Zr2AsTe2 [R-3m] by r2SCAN+D4 => mean atomic volume 26.5 Å³ per atom
Mg3Au2Sn [P-3m1] by r²SCAN => elastic shear modulus 14 GPa, Young's modulus of elasticity 39 GPa
SrGaSn(10-14) surface [P6_3/mmc] by r²SCAN => E_surf 0.57 J/m²
BaFeF4 [Cmc21] by r²SCAN => ΔHf -3.29 eV/atom
defect chalcopyrite HgGa2S4 [I-4] by r²SCAN => electronic part of the relative permittivity at the r²SCAN level 6.13
Zr2TcAl3 [P6_3/mmc] by r²SCAN => mean formation energy of a set of vacancies 2.56 eV
Zr2Mn3Ir [R-3m] by r²SCAN => formation energy of the most stable exchange antisite pair 0.42 eV
Cu2TiSe3 [C2/m] by r²SCAN => formation energy of the most stable exchange antisite pair 1.29 eV
Bi2GeS4 [R-3m] by the study of doping limits (r2SCAN+rVV10, against HSE06's band edges) => CBM energy minus n-type Fermi-level pinning energy 0.62 eV, E_pin(p-type) − E_VBM 1.11 eV, larger of the n-type and p-type doping limits 1.11 eV
Mg4TeSe2S(01-18) surface [R3m] by band alignment in G0W0 (on r2SCAN's bands) => G0W0 ionization potential 4.95 eV, depth of the G0W0 conduction band minimum below the vacuum level at the most stable surface 3.06 eV
BeCN2 [I-4m2], native Be interstitial by the study of a defect (r2SCAN, against HSE06's band edges) => E_f(defect) at EF = (EV + EC)/2 for the most favorable chemical potentials 2.00 eV, energy to form the interstitial from its elemental reservoir at a mid-gap Fermi level 0.03 eV
Be35MnSe36 [Cm] by r²SCAN => largest atom-resolved magnetic moment 4.13 μB, magnetisation μ0M 0.00 T, energy gain of the FM state over the most stable alternative spin configuration -1 meV per magnetic atom